At the r2SCAN meta-GGA level, Ni$_{2}$RhPt$_{2}$ [I4mm, no. 107] shows a formation energy of -0.08 eV/atom.